DFT results

Calculations on Nb2VZn [#123] with DFT-r2SCAN yield a resistivity times mean free path, ρλ (in the basal plane) of 8.042 10⁻¹⁶ Ω m² and a resistivity times mean free path, ρλ (along c) of 11.98 10⁻¹⁶ Ω m². With DFT-r2SCAN, we obtain for WCu2In [#123] a resistivity times mean free path, ρλ (in the basal plane) of 13.00 10⁻¹⁶ Ω m² and a resistivity times mean free path, ρλ (along c) of 14.14 10⁻¹⁶ Ω m². With DFT-PBEsol, we obtain for MgGa [#166] a resistivity times mean free path, ρλ (in the basal plane) of 7.345 10⁻¹⁶ Ω m² and a resistivity times mean free path, ρλ (along c) of 8.331 10⁻¹⁶ Ω m². Calculations on NbPt2Ag [P4/mmm] with DFT-r2SCAN yield a resistivity times mean free path, ρλ (in the basal plane) of 14.09 10⁻¹⁶ Ω m² and a resistivity times mean free path, ρλ (along c) of 8.080 10⁻¹⁶ Ω m².